First-principles data

Compound & Symmetry & System & Method & Computed width of the largest electronic gap close to EF [eV] & Computed energy gap between occupied and unoccupied states [eV] \\
\hline
trigonal CuRb5Se3 & P31m & Sb dopant on a Se site, site fraction 1/9 & r2SCAN+D4 & 0.365 & 0.365 \\